{"formula": "AlGaIn₂P₄", "sg": "Pc, #7", "case": "neutral vacancy on the aluminum sublattice, pure-element reservoirs, 32-atom supercell", "xc": "DFT-PBEsol", "remark": "doubtful: a label or description may not fit the structure that was computed", "energy of formation [eV]": 3.44}
{"formula": "AlN₇Sc₅Y", "sg": "Cm, #8", "case": "neutral yttrium-on-scandium antisite (site 4 of 5), pure-element reservoirs, 28-atom supercell", "xc": "r2SCAN+rVV10", "remark": "doubtful: it includes the strain energy of another functional's geometry", "energy of formation [eV]": 0.88}
{"formula": "PdAu7Ag4", "sg": "P-1", "case": "neutral Ag vacancy (next to 3 Ag and 9 Au), 24-atom cell, from the pure elements", "xc": "DFT (LDA)", "remark": "doubtful: it includes the strain energy of another functional's geometry", "energy of formation [eV]": 1.73}
{"formula": "As₃Ga₈Sb₅", "sg": "Amm2, #38", "case": "neutral vacancy on the gallium sublattice (site 2 of 6), pure-element reservoirs, 32-atom supercell", "xc": "MACE-MPA-0+D3(BJ) (machine-learned potential)", "energy of formation [eV]": 1.47}